DFT results

Within DFT-PBEsol, molybdenum vanadium sulfide (MoVS<sub>4</sub>) in P-6m2 is found to have a density of states within about 0.2 eV of the Fermi energy of 0.327 states/eV per atom, a spin polarization near E<sub>F</sub> of -34.56 % and a largest single-site spin moment (m<sub>max</sub>) of 0.599 μB.

Within DFT-r2SCAN, barium gold chromium oxide (Ba<sub>4</sub>AuCrO<sub>6</sub>) in Cmcm is found to have a total magnetic moment per atom of 0.00 μB/atom.

Within DFT-PBE, niobium zirconium chromium nitride (NbZrCrN<sub>3</sub>) in I4mm ((001)-plane biaxial strain: -0.5%) is found to have an a of 3.126 angstrom, a lattice parameter c of 13.24 angstrom, a ρ<sub>calc</sub> of 7.136 g/cm^3, a mean nearest-neighbour distance of 2.091 angstrom, a shortest bond length from Zr to its first coordination sphere of 2.117 angstrom and a longest Zr bond length in the first coordination shell of 2.337 angstrom.

Sn<sub>2</sub>CGe in Pmn2<sub>1</sub> (under 2 GPa) was studied in DFT-PBEsol, where its density of states within about 0.2 eV of the Fermi energy equals 0.090 states/eV per atom.